Computed values

optB88-vdW//rev-vdW-DF2 run on the reaction H2* → 2 H* on Mo(110) precovered with 8.9 Cl per nm², 1.12 nm² cell (remark: the same calculation in rev-vdW-DF2 missed its lab check on clean surfaces' barriers; the layer rearranges into a higher form than its reference, and a lower one may exist) finished: ETS − E(separately adsorbed products) = 0.89 eV
RPBE//rev-vdW-DF2 run on splitting of RuCl2(CO)2* into RuCl2(CO)* and CO* on the (0001) face of ruthenium with preadsorbed oxygen at 9.8 × 10¹⁴ cm⁻², 1.02 nm² cell (remark: the layer rearranges into a higher form than its reference, and a lower one may exist; the barrier may be too high, as the path starts above the reactants' lowest state) finished: ETS − E(separately adsorbed products) = 0.98 eV
r²SCAN+rVV10//rev-vdW-DF2 run on *NH3 → *NH2 + *H on Rh(111) predosed with nitrogen to 6.0 atoms nm⁻², 1.01 nm² cell (remark: the same calculation in rev-vdW-DF2 missed its lab check on clean surfaces' barriers; the layer rearranges into a lower form than its reference; the layer has a lower arrangement that the search missed; the slab's lower magnetic state isn't used) finished: ETS − E(separately adsorbed products) = 1.16 eV
r²SCAN+rVV10//rev-vdW-DF2 run on reaction HCl* → Cl* + H* on Si-terminated tetragonal MoSi2(112) precovered with 8.1 Cl per nm², 1.24 nm² cell (remark: the same calculation in rev-vdW-DF2 missed its lab check on clean surfaces' barriers; the surface itself rearranges; the layer has a lower arrangement that the search missed; counts from the reactant's rearranged layer; the top may be too high, as its layer is in a higher form than the reactant's; may include a further rebuilding of the surface) finished: ETS − E(separately adsorbed products) = 1.15 eV